DFT (r2SCAN) run on In-Zn-O in the amorphous phase (In:Zn at. ratio 5:1), O atom (bonded to 3 In and 1 Zn; 2.96 Å from the defect) at an O vacancy (charge 0; the missing O was bonded to 3 In; nearest metals In at 1.9 Å, In at 2.5 Å, In at 2.5 Å, In at 3.1 Å and In at 3.3 Å) (remark: such values missed their lab check; a learned potential made the glass; it may ionize in a larger cell; the sign means little, as η is near 1) finished: nuclear quadrupole coupling constant C_Q of ¹⁷O = 3.45 MHz, quadrupolar asymmetry = 0.94
DFT (r2SCAN) run on amorphous indium gallium zinc oxide with an atomic ratio of In:Ga:Zn = 10:1:1, O atom (bonded to 2 In and 1 Zn; to 3 In and 1 Zn without the defect; 2.68 Å from the defect) at interstitial H (charge -1; as a hydroxyl; nearest metals Zn at 2.5 Å, In at 2.6 Å, In at 2.6 Å, In at 3.0 Å and In at 3.3 Å) (remark: such values missed their lab check; a learned potential made the glass; it may ionize in a larger cell; metals trap two of the electrons, and in HSE06 such forms are almost never as stable as charge +1) finished: nuclear quadrupole coupling constant C_Q of ¹⁷O = 3.02 MHz, quadrupolar asymmetry = 0.57
HSE06 on r2SCAN geometries run on amorphous indium gallium zinc oxide with an atomic ratio of In:Ga:Zn = 4:2:3, O atom (bonded to 1 In, 1 Ga and 1 Zn; 1.86 Å from the defect) at interstitial H (charge -1; as a hydroxyl; nearest metals Ga at 2.3 Å, Zn at 2.5 Å, Zn at 2.5 Å, Zn at 2.5 Å and Ga at 2.6 Å) (remark: such values missed their lab check; a learned potential made the glass; it may ionize in a larger cell; metals trap two of the electrons, and in HSE06 such forms are almost never as stable as charge +1) finished: nuclear quadrupole coupling constant C_Q of ¹⁷O = -3.42 MHz
LAK on r2SCAN geometries run on amorphous In-Ga-Zn oxide (In:Ga:Zn = 2:1:1), O atom (bonded to 2 In and 1 Ga; 1.58 Å from the defect) at interstitial H (charge +1; as a hydroxyl; nearest metals Ga at 2.3 Å, In at 2.4 Å, Ga at 2.5 Å, Ga at 2.8 Å and In at 3.0 Å) (remark: such values missed their lab check; a learned potential made the glass) finished: nuclear quadrupole coupling constant C_Q of ¹⁷O = -3.57 MHz